DFT results

HSE06 on r2SCAN geometries predicts that an O atom (bonded to 1 In, 2 Ga and 1 Zn; 3.85 Å from the defect) at an O vacancy holding one H (charge +1; as H on metal; the missing O was bonded to 2 In, 1 Ga and 1 Zn; nearest metals In at 2.0 Å, Zn at 2.2 Å, In at 2.8 Å, Ga at 3.3 Å and Ga at 3.5 Å) in amorphous InGaZnO$_{4}$ quenched at 270 K/ps (remark: such values missed their lab check; a learned potential made the glass; includes a lasting rearrangement of the glass) has a ¹⁷O NMR quadrupolar coupling parameter C_Q of 3.11 MHz.